Computed values

monoclinic CuAuGeSe3 [Cc] by r2SCAN+rVV10 => volume 23.0 Å³ per atom